Calculated properties

With optB88-vdW//r²SCAN+rVV10, we obtain for the reaction [C5H14NSi]* + Hf(MeCp)2Me(OMe) → Me* + [C5H14NSi]Hf(MeCp)2(OMe)* (Hf(MeCp)2Me(OMe) = methoxo(methyl)bis(methylcyclopentadienyl)hafnium) at a full inhibitor layer of (dimethylamino)trimethylsilane (bound by SiMe3(NMe2) → SiC5H14N* + ½ H2; 1.9 per nm²) on bare Ru(0001) (1.57 nm² cell) (remark: not checked against measurements) a ΔE_rxn (separated reactants → adsorbed products) of 0.07 eV.
Calculations on the reaction MoF6* + Zn* → MoF5* + ZnF* on the Mo(110) surface with optB88-vdW//rev-vdW-DF2 (remark: this method puts whole depositions too far uphill; an adsorbed state has a lower form, perhaps behind a barrier) yield a ΔrE for separately adsorbed species of -1.50 eV.
Calculations on the reaction Rh(CH3C(O)CHC(CH2)O)(cod)* → Rh(cod)* + CH3C(O)CHC(CH2)O* on Rh(211) (cod: 1,5-cyclooctadiene) with RPBE//rev-vdW-DF2 (remark: this method puts whole depositions too far uphill) yield a ΔrE for separately adsorbed species of -0.90 eV.
With HSE06-D3(BJ)//r²SCAN+rVV10, we obtain for the reaction O-[C4H12NSi]* + Hf(MeCp)2Me2 → O-Hf(MeCp)2Me* + [C4H12NSi]Me (Hf(MeCp)2Me2 = dimethylbis(methylcyclopentadienyl)hafnium) at a full inhibitor layer of bis(dimethylamino)dimethylsilane (bound by SiMe2(NMe2)2 + H* → SiC4H12N* + C2H7N; 2.1 per nm²) on amorphous SiO2 with 4.1 OH per nm² (1.45 nm² cell) (remark: not checked against measurements; one patch of a glass that a learned potential made; the slab has a lower form) a ΔE_rxn (separated reactants → adsorbed products) of 0.27 eV and an energy of the separated products relative to the separated reactants of -0.21 eV.
With r²SCAN+rVV10//rev-vdW-DF2, we obtain for the reaction HMe-amd* → Me-amd* + H* on Ni-terminated δ-Ni2Si(100) (axes b < a < c) (HMe-amd: N,N'-dimethylacetamidine, Me-amd: N,N'-dimethylacetamidinate) (remark: not checked against measurements) a ΔrE for separately adsorbed species of 0.05 eV.
With rev-vdW-DF2//r²SCAN+rVV10, we obtain for the reaction O-[C4H12NSi]* + MoF6 → O-MoF5* + [C4H12NSi]F at a full inhibitor layer of bis(dimethylamino)dimethylsilane (bound by SiMe2(NMe2)2 + H* → SiC4H12N* + C2H7N; 1.8 per nm²) on amorphous Al2O3 with 7.2 OH per nm² (1.11 nm² cell) (remark: not checked against measurements; one patch of a glass that a learned potential made; the slab has a lower form) a ΔE_rxn (separated reactants → adsorbed products) of -1.23 eV and an energy of the separated products relative to the separated reactants of -0.62 eV.
With r²SCAN+rVV10, we obtain for the reaction HfCpCl3 → HfCl3* + C5H5* (HfCpCl3 = trichloro(cyclopentadienyl)hafnium) at a full inhibitor layer of acetylacetone (enol) (bound by Hacac → C5H7O2* + ½ H2; 2.7 per nm²) on clean Cu(111) surface (in-plane cell area 1.48 nm²) (remark: not checked against measurements; includes a rearrangement of the surface; the inhibitors move aside, over an unknown barrier) a ΔE_rxn (separated reactants → adsorbed products) of -1.51 eV.
With r²SCAN+rVV10//rev-vdW-DF2, we obtain for CHCHCHCHCH* formation from adsorbed cyclopentadienyl on Ir(111) (remark: not checked against measurements) a ΔrE for separately adsorbed species of 0.09 eV.
Calculations on the reaction Hf(MeCp)2Me(OMe) → C14H19HfO* + H* (by C-H scission; Hf(MeCp)2Me(OMe) = methoxo(methyl)bis(methylcyclopentadienyl)hafnium) at a full inhibitor layer of acetic acid (bound by AcOH → C2H3O2* + ½ H2; 7.4 per nm²), less one molecule per cell, on clean W(110) surface (in-plane cell area 1.48 nm²) with r²SCAN+rVV10 (remark: not checked against measurements; a product has no bond to the surface, and might desorb) yield a ΔE_rxn (separated reactants → adsorbed products) of 0.69 eV.
With optB88-vdW//rev-vdW-DF2, we obtain for the reaction Hf(NH)Cl* → Hf(NH)* + Cl* on Hf/N-terminated HfN(100) (remark: this method puts whole depositions too far uphill; the program warned about an electronic state) a ΔrE for separately adsorbed species of 0.81 eV.